First-principles data

[rev-vdW-DF2] bare Ir(111) substrate, ordered monolayer of the amine C6H7N (R-NH2 → RNH2*, R = phenyl), Γ = 3.93 molecules nm⁻², 2/cell: average number of bonds to the surface = 1 per molecule, average adsorbate–substrate bond length d(N–Ir) = 2.25 Å
[rev-vdW-DF2] unfunctionalized RuAl(110), ordered monolayer of the carboxylic acid C13H10O2 (R-COOH → RCOO* + ½ H2, R = biphenyl-4-yl), Γ = 3.19 molecules nm⁻², 2/cell (remark: r2SCAN+rVV10's magnetism here may be an artefact): average number of bonds to the surface = 2.5 per molecule, average adsorbate–substrate bond length d(O–Al) = 1.90 Å, average adsorbate–substrate bond length d(O–Ru) = 2.17 Å